First-principles data

formula  space group  case  theory  remark  result
In₅GaN₆  No. 156  -  DFT-PBEsol  -  a-axis length 3.479 Å; length of lattice vector c 16.96 Å
TiSn₂S₃Se₃  No. 156  -  r2SCAN+D3(BJ)  -  a-axis length 3.656 Å; length of lattice vector c 18.06 Å
ordered CdTe₀.₃₇₅Se₀.₆₂₅  No. 8  -  DFT-PBE  -  computed bandgap energy 0.41 eV
TiSi  Cmmm  (100) surface, 9.1 Å film  DFT (LDA)  -  density of states N(E) averaged over approximately E_F ± 0.2 eV 0.824 states/eV per atom
MgAl  -  film with its surfaces parallel to the (112̄0) planes, ~9 Å thick ({110} of the parent cubic lattice), outermost Mg replaced by In  DFT-PBE  -  nearest-neighbor distance averaged over all atoms 2.873 Å; geometric thickness (center to center of the outermost atoms) 7.807 Å; nearest-neighbor distance between a substituted site and the rest of the film 3.026 Å
WSeTe  -  freestanding sheet  DFT-PBE  -  computed largest E_g near the Fermi energy 1.321 eV; computed HOMO-LUMO energy gap ΔE_HL 1.321 eV
K4Se3S3  P1  -  r2SCAN+D3(BJ)  -  cell volume per atom 28.5 A^3/atom
Pb2STe  C2/m  (010) surface, 11.0 Å film  DFT-PBEsol  -  ionisation energy 4.50 eV
wurtzite magnesium telluride(112̄0)  No. 186  13.8-Å-thick slab  DFT-PBE  -  E_vac − E_CBM 3.30 eV
ordered Mg₀.₅Cd₀.₅SO₄  No. 38  -  DFT (LDA)  -  conduction-band effective mass 0.48 m_e
Al2Pd3  I4/mmm  -  DFT-PBE  -  density of states N(E) averaged over approximately E_F ± 0.2 eV 0.333 states/eV per atom
CuFeOSe(112̄0)  No. 156  7.0-Å-thick slab  DFT-PBE  not the ground state  total magnetic moment per atom 0.99 μ_B/atom